Simulation summary

amorphous SiO2 with 4.1 OH per nm², reaction O-H* + Si2H6 → O-SiH3* + SiH4, 1.45 nm² cell
functional: rev-vdW-DF2//r2SCAN+rVV10
remark: r2SCAN+rVV10 missed its lab check on barriers; a higher saddle may lie on the way; an unconfirmed saddle; one patch of a glass that a learned potential made; the slab has a lower form
activation barrier (from the adsorbed state): 1.82 eV
transition-state energy (relative to the separated reactants): 1.31 eV

low-density amorphous InGaZnO4 (4.75 g/cm³), Zn atom (bonded to 4 O; 3.57 Å from the defect) at an O vacancy (charge 0; the missing O was bonded to 3 In and 1 Ga; nearest metals In at 2.0 Å, Ga at 2.0 Å, In at 2.2 Å, In at 2.5 Å and Zn at 3.5 Å)
functional: HSE06 on r2SCAN geometries
remark: such values missed their lab check; a learned potential made the glass; the sign means little, as η is near 1
quadrupole coupling C_Q of ⁶⁷Zn: -21.0 MHz

dissociation of adsorbed SiCl4 into adsorbed SiCl3 and Cl on Mo(110)
functional: rev-vdW-DF2
remark: the saddle is mainly another motion than the bond's breaking; further bonds break past the saddle
Si-Cl distance in the transition state (breaking bond): 2.08 Å
magnitude of the transition state's imaginary frequency (rigid slab): 120 cm-1
net Bader charge on the adsorbate in the transition state: -0.28 e
zero-point correction to the forward barrier: -0.01 eV

Sn substituting for Ni at the Σ5 (310)[001] symmetric tilt grain boundary in NiAl with the CsCl structure, areal solute density 1/0.78 nm⁻²
functional: r2SCAN
remark: not checked against measurements; the host has moments that may be an artifact
Rice-Wang change in the work of separation per solute atom (negative if embrittling) (solute at its most stable site on either fracture surface): -2.93 eV
change in the work of separation per area (solute at its most stable site on either fracture surface): -0.60 J/m²
free-surface segregation energy from a substitutional site in bulk NiAl (negative if bound) (solute at its most stable site on either fracture surface): -4.75 eV

monoclinic hafnia in P21/c, Hf-site Be, μ_tot(q = -1) = 1 μB, μ_tot(q = -2) = 0 μB
functional: HSE06 + one-dimensional multiphonon theory
remark: it has rearranged away from the named sites; one charge is never the lowest (negative U); the host also self-traps holes; from an extrapolated curve; near or past the s-wave limit, so it only shows fast capture; such values missed their lab check badly, and real capture can be far faster
direct multiphonon capture cross-section at 300 K (hole capture at charge -2): 4.3e-13 cm²
direct multiphonon capture cross-section at 150 K (hole capture at charge -2): 9.6e-13 cm²
direct multiphonon capture cross-section at 450 K (hole capture at charge -2): 2.5e-13 cm²
direct multiphonon capture coefficient at 300 K (hole capture at charge -2): 2.8e-06 cm³/s
activation energy of the capture cross-section near 300 K (hole capture at charge -2): -0.03 eV

H-terminated Si(111) with one H per top-layer Si atom, etch step (*Si)SiF3 + H2O(g) → *SiH + SiF3(OH)(g) (H2O breaking the last Si-Si back bond; once the site has reacted with 2 HF), 1.15 nm² supercell
functional: r2SCAN+rVV10
remark: not checked against measurements
adsorption energy before reaction (negative if bound): -0.22 eV
reaction energy (from the separated reactants to the separated products): -1.36 eV
reaction energy (from the separated reactants to the adsorbed products, before desorption): -1.74 eV
desorption energy of the gaseous product: 0.37 eV

Ru(C6H6)(chd)/CH3OH thermal ALD process for Ru on Ru(10-15), doses: 10 Pa for 2 s then 100 Pa for 10 s, with 5 s purges, chd: 1,3-cyclohexadiene
functional: a mean-field microkinetic model on RPBE//rev-vdW-DF2 (worse than guessing on published processes)
remark: this model missed its lab check; every site acts as a step edge in the model; the precursor already loosens a ligand as it lands; the model has no sink for the precursor's carbon, so any that stays limits growth; self-limited growth
net Ru growth per cycle (200 °C): 0.50 atoms/nm²

the reaction SiH2N(C(CH3)(NCH3))(CH3)* → Me-amd* + SiH2* on Cu(111), Me-amd: N,N'-dimethylacetamidinate
functional: RPBE//rev-vdW-DF2
remark: not checked against measurements
reaction energy (each species adsorbed separately): 0.58 eV

Gd-substituted GaN in the layered hexagonal phase, kept flat, with Gd at 8.33% cation-site occupancy, epitaxially strained to the (0001) plane of the wurtzite phase at +3% biaxial strain, single Ga44Gd4N48 SQS
functional: LDA
remark: not checked against measurements
lattice constant a: 3.305 Å
lattice constant c: 4.769 Å

amorphous Al2O3 with 7.2 OH per nm², reaction [C5H7O2]* + Ru(tmm)(CO)3 → [C5H7O2]Ru(tmm)(CO)2* + CO (Ru(tmm)(CO)3 = tricarbonyl(trimethylenemethane)ruthenium) at a full inhibitor layer of acetylacetone (enol) (bound by Hacac + OH* → C5H7O2* + H2O; 3.6 per nm²), less one molecule per cell,, 1.11 nm² cell
functional: HSE06-D3(BJ)//r2SCAN+rVV10
remark: not checked against measurements; one patch of a glass that a learned potential made; the slab has a lower form
reaction energy (from the separated reactants to the adsorbed products): 0.79 eV
reaction energy (from the separated reactants to the separated products): 0.93 eV

Al substituting for Cu at the (211) twin boundary in θ-CuAl2, substituting for Cu 0.7 Å from the boundary plane, one antisite atom per 0.74 nm²
functional: r2SCAN
remark: not checked against measurements
segregation energy from a substitutional site in bulk CuAl2 (negative if bound): -0.39 eV